DFT results

| Formula | Symmetry | Case | Theory | Filled surface states above valence top [eV] | Empty surface states below conduction bottom [eV] | Tensile surface stress averaged over directions [N/m] |
|---|---|---|---|---|---|---|
| BaO8P2Si(100) | C2/m | top layer O, then O | r²SCAN | 1.24 | 0.26 | 1.4 |